With transition-state theory on r2SCAN+rVV10, we obtain for the reaction O-[C3H9Si]* + Mn(iPr-amd)2 → O-Mn(iPr-amd)* + [C3H9Si]iPr-amd (Mn(iPr-amd)2 = bis(N,N'-diisopropylacetamidinato)manganese) at a full inhibitor layer of (dimethylamino)trimethylsilane (bound by SiMe3(NMe2) + H* → SiC3H9* + C2H7N; 2.8 per nm²) on a-SiO2 (4.1 OH/nm²) (1.45 nm² supercell, gas pressure 10 Pa) (remark: not checked against measurements; a higher saddle may lie on the way; an unconfirmed saddle; one patch of a glass that a learned potential made; the slab has a lower form; with estimated vibrations) a log10 of the forward prefactor in s⁻¹ at 250 °C, with the adsorbed state as the initial state of 9.3 and a log k (base 10, k in s⁻¹) for the surface reaction from the adsorbed state at 250 °C of -24.1.

With HSE06-D3(BJ)//r2SCAN+rVV10, we obtain for the reaction Ru(dmpd)* + H2 → RuH(dmpd)* + H* (with that H on an atom that held the fragment) on Cu2O(100) with 5.6 bridging OH per nm² (a model of copper's native oxide), carrying the product of O-H* + Ru(dmpd)2 → O-Ru(dmpd)* + Hdmpd (simulation cell cross-section 1.43 nm²) (remark: not checked against measurements; a higher saddle may lie on the way; an unconfirmed saddle; the precursor's own reaction is doubtful; the reference surface relaxed to a lower form) an E_TS relative to the separated reactants of 0.70 eV.

With transition-state theory on r2SCAN+rVV10, we obtain for bis(ethylcyclopentadienyl)ruthenium adsorbed on a full inhibitor layer of pinacolborane (bound by HBpin → BC6H12O2* + ½ H2; 2.5 per nm²), less one molecule per cell, on bare (0001) face of ruthenium (1.57 nm² supercell, gas pressure 10 Pa) (remark: not checked against measurements; with estimated vibrations) a lg θ_eq for molecular adsorption at 250 °C, with no reactions considered of -6.3.

With transition-state theory on HSE06-D3(BJ)//r2SCAN+rVV10, we obtain for H2 adsorbed on a full inhibitor layer of 3-hexyne (bound by hexyne + H* → C6H11*; 2.8 per nm²) on wurtzite CoO(0001) with 5.7 bridging OH per nm² (a model of cobalt's native oxide) (1.40 nm² cell) (remark: r2SCAN+rVV10 missed its lab check on layers' densities and losses) a lg(k_des/s⁻¹), molecular desorption, T = 150 °C of 11.4, a lg(k_des/s⁻¹), molecular desorption, T = 250 °C of 11.4, a lg(k_des/s⁻¹), molecular desorption, T = 350 °C of 11.3 and a lg(k_des/s⁻¹), molecular desorption, T = 450 °C of 11.3.

Calculations on the reaction MoF6 → MoF5* + F* on bare (111) face of rhodium (simulation cell cross-section 0.99 nm²) with rev-vdW-DF2//r2SCAN+rVV10 (remark: r2SCAN+rVV10 missed its lab check on barriers; its electronic state is in doubt; r2SCAN+rVV10's magnetism here may be an artefact) yield an activation energy from the adsorbed state of 0.42 eV and an E_TS relative to the separated reactants of -0.46 eV.

With transition-state theory on r2SCAN+rVV10, we obtain for H2 adsorbed on amorphous HfO2 (6.7 OH per nm²) after chemisorption of Ru(C6H6)(chd) as O-Ru(C6H6)(chd·H)* at O-H* sites, with no ligand released (1.19 nm² supercell, gas pressure 10 Pa) (remark: not checked against measurements; one patch of a glass that a learned potential made) a lg θ_eq for molecular adsorption at 250 °C, with no reactions considered of -7.2.

Calculations on the initial uptake of SiH3Cl with no inhibitor on Si0.5Ge0.5(100)-(2×1) with one H on each dimer atom versus amorphous SiO2 with 4.1 OH per nm² (precursor supplied at 10 Pa) with transition-state theory on optB88-vdW//r2SCAN+rVV10 (no better than guessing on published processes) (remark: r2SCAN+rVV10 missed its lab check on sticking probabilities; first steps on ideal surfaces, not a film's selectivity; one patch of a glass that a learned potential made; the slab has a lower form; this approach missed its lab check on selectivity) yield a log₁₀ of the ratio of uptake rates, H-terminated SiGe to SiO2, at 400 °C of -4.2, a log₁₀ of the ratio of uptake rates, H-terminated SiGe to SiO2, at 500 °C of -3.5 and a log₁₀ of the ratio of uptake rates, H-terminated SiGe to SiO2, at 600 °C of -2.9.

Calculations on the reaction HfCp(OMe)3 → Hf(C5H5)(OMe)2* + OMe* (HfCp(OMe)3 = (cyclopentadienyl)trimethoxohafnium) at a full inhibitor layer of butanethiol (bound by BuSH → C4H9S* + ½ H2; 6.1 per nm²) on bare W(110) (1.48 nm² cell) with r2SCAN+rVV10 (remark: not checked against measurements; from a constrained structure, not a true saddle; the inhibitors move aside, over an unknown barrier) yield an E_TS relative to the separated reactants of 7.32 eV, an activation energy from the adsorbed state of 7.77 eV and a transition-state energy difference between the inhibited and uninhibited surfaces (inhibited − uninhibited, each at its best site) of 10.63 eV.

With optB88-vdW//r2SCAN+rVV10, we obtain for the reaction HfCp(NMe2)3 → C11H22HfN3* + H* (by C-H scission, on the surface's metal atoms; HfCp(NMe2)3 = (cyclopentadienyl)tris(dimethylamido)hafnium) on bare cubic TaN(100), distorted (simulation cell cross-section 1.54 nm²) (remark: r2SCAN+rVV10 missed its lab check on barriers; a structure isn't fully relaxed; includes a rearrangement of the surface; its electronic state is in doubt; the ideal slab's distortion is peculiar to this cell) an activation energy from the adsorbed state of 1.10 eV.

With transition-state theory on HSE06-D3(BJ)//r2SCAN+rVV10, we obtain for the reaction O-H* + Ru(tmm)(CO)3 → O-Ru(CO)3(tmm·H)* (Ru(tmm)(CO)3 = tricarbonyl(trimethylenemethane)ruthenium) at a full inhibitor layer of aniline (bound by aniline + OH* → C6H6N* + H2O; 2.7 per nm²) on native oxide of molybdenum, modeled as amorphous MoO3 with 4.1 OH per nm² (1.46 nm² supercell, gas pressure 10 Pa) (remark: not checked against measurements; a structure isn't fully relaxed; a surface atom is drawn up, over an unknown barrier; from a constrained structure, not a true saddle; one patch of a glass that a learned potential made; the product can fall back, so it assumes a further step that takes 1 s; with estimated vibrations) a base-10 logarithm of the per-site net rate in s⁻¹ at 150 °C, assuming no competing reactions of -16.1, a base-10 logarithm of the per-site net rate in s⁻¹ at 250 °C, assuming no competing reactions of -15.6 and a base-10 logarithm of the per-site net rate in s⁻¹ at 350 °C, assuming no competing reactions of -15.2.

With transition-state theory on r2SCAN+rVV10, we obtain for MoO2Cl2 adsorbed on a full inhibitor layer of aniline (bound by aniline + OH* → C6H6N* + H2O; 4.9 per nm²), less one molecule per cell, on hydroxylated wz-ZnO(0001) slab with a bridging OH surface density of 5.6 nm⁻² (1.44 nm² supercell, gas pressure 10 Pa) (remark: not checked against measurements; the polar slab has an unscreened field; with estimated vibrations) a lg θ_eq for molecular adsorption at 400 °C, with no reactions considered of -10.2.

Calculations on bis(ethylcyclopentadienyl)ruthenium adsorbed on amorphous Si3N4 with F and NH surface densities of 4.3 and 4.3 nm⁻², respectively (1.16 nm² supercell, gas pressure 10 Pa) with transition-state theory on optB88-vdW//r2SCAN+rVV10 (remark: not checked against measurements; crowded by its periodic images; one patch of a glass that a learned potential made; the slab has a lower form) yield a lg θ_eq for molecular adsorption at 250 °C, with no reactions considered of -3.9.